First-principles data

Crystal	Space group	Theory	Theoretical band gap [eV]
CaScSe2	P4/nmm, no. 129	vdW-DF3-opt2	0.0